- Lu₃Si₂N₃O₄ (No. 119): MACE-MPA-0 (machine-learned potential) minimum optical phonon frequency ω_min at the Γ point (imaginary modes negative) 40.74 cm-1
- GaTa₂ (No. 194): HSEsol+SOC (remark: without LO-TO splitting) ω_max(Γ) 241 cm-1
- Al₃Ga₄PAs₆ (No. 160), +3% axial strain in the [0001] direction: HSE calculated minimum direct band gap 1.585 eV, strain energy 8.774 meV atom⁻¹, σ (uniaxial, tension positive) 4.129 GPa
- Y3PdCu2 (P4/mmm): HSE12 calculated bandgap 0.0 eV
- Mg₄AsSe₂Cl (No. 139): HSE density 3.670 g/cm^3, nearest-neighbor distance averaged over all atoms 2.648 Å, unit-cell edge length a 5.369 Å, unit cell dimension c 11.48 Å, average nearest-neighbor distance around Mg (CN = 6) 2.751 Å
- RhLiS₂ (No. 166): GGA-PBEsol (remark: without LO-TO splitting) ω_max(Γ) 318 cm-1
- CaRbSbI₆ (No. 149), biaxial ε∥ = -0.75%, (0001) plane: PET-OMAD-S (machine-learned potential) (remark: without LO-TO splitting) ω_max(Γ) 187 cm-1
- Mg2ZnS3 (P63/mcm): r²SCAN (remark: without LO-TO splitting) ω_max(Γ) 373 cm-1
- CuAgZn (No. 156): AM05 N(E) within ~0.2 eV of EF 0.269 states/eV per atom, average electron speed at the Fermi level 11.00 10⁵ m/s
- Pd₅Ti₃ (No. 123), ε_biax = +3% in the (001) plane, all other strains zero: MEAM (force field) (remark: without LO-TO splitting) ω_max(Γ) 246 cm-1
- RhRuTi₂ (No. 225): WC N(E) within ~0.2 eV of EF 0.951 states/eV per atom, average electron speed at the Fermi level 3.178 10⁵ m/s
- CoB (No. 62): TM N(E) within ~0.2 eV of EF 0.216 states/eV per atom